Crystal  Case  Method  Remark  Separation between the Ti under attack and the departing O [Å]  Ti–O distance (attacked atom to the molecule's O) [Å]  O(molecule)–H(transferred) distance [Å]  Distance between the leaving-group oxygen and the transferring hydrogen [Å]
a-TiO2  reaction Ti-O + H2O → Ti-OH + H-O of one molecule with one Ti-O bond, TS for attack on Ti at one typical site: 2.02 Å bond, Ti with 6 O neighbors, leaving O with 3 Ti neighbors, angles to the bond 101° and 138°  r2SCAN+rVV10  a learned potential made the glass; other bonds change too; the attacked bond doesn't fully break; a higher saddle may lie on the way  2.66  2.60  1.07  1.42